Simulation summary

When W_i in wurtzite GaN [P63mc] (charge +1, spin 1/2, about Cs symmetry, nucleus: Ga with 4 N at 1.93 to 1.95 Å, 4.96 Å from the atom with the most spin, mean of 2 alike) is calculated with PBEsol on HSE06 geometries, the nuclear quadrupole coupling constant (NQCC) of gallium-69 is -6.43 MHz and the atomic spin population (Voronoi partitioning) is 0.003 electrons.
We ran PBEsol on HSE06 geometries on S on O's site in beta-Ga2O3 [C2/m] (charge +3, spin 1/2, on the O site with 3 Ga at a mean 1.91 Å, about C1 symmetry, nucleus: Ga with 5 O at 1.89 to 2.03 Å and 1 S at 2.51 Å, 2.51 Å from the atom with the most spin) (remark: this charge is never the stable one; the sign means little, as η is near 1) and found that its nuclear quadrupole coupling constant (NQCC) of gallium-69 is -9.72 MHz.
We ran DD-PBE0 on HSE06 geometries on the Ga_Zr–N_O complex in monoclinic O2Zr [P21/c] (charge -1, spin 1/2, on the O site with 3 Zr at a mean 2.09 Å, about C1 symmetry, nucleus: Ga with 5 O at 1.93 to 2.16 Å and 1 N at 1.98 Å, part of the defect, 1.98 Å from the atom with the most spin) (remark: this charge is never the stable one) and found that its nuclear quadrupole coupling constant (NQCC) of gallium-69 is -17.8 MHz and its atomic spin population (Voronoi partitioning) is -0.005 electrons.
When Rh_Ga in GaInO4Zn [P2/m] (Ga and Zn ordered in rows, charge -1, spin 1/2, about Cs symmetry, nucleus: Ga with 5 O at 1.87 to 2.15 Å, 5.51 Å from the atom with the most spin) is calculated with HSE06, the nuclear quadrupole coupling constant (NQCC) of gallium-69 is 7.74 MHz, the EFG asymmetry parameter η is 0.61 and the atomic spin population (Voronoi partitioning) is 0.001 electrons.
We ran DD-PBE0 on HSE06 geometries on the C_O–Ga_In complex in bixbyite In2O3 [Ia-3] (charge +3, spin 1/2, on the In site with 6 O at a mean 2.19 Å, about C1 symmetry, nucleus: Ga with 3 O at 1.85 to 1.86 Å and 1 C at 1.91 Å, part of the defect, 3.31 Å from the atom with the most spin) (remark: probably depends on the cell's size) and found that its nuclear quadrupole coupling constant (NQCC) of gallium-69 is 37.9 MHz and its atomic spin population (Voronoi partitioning) is 0.031 electrons.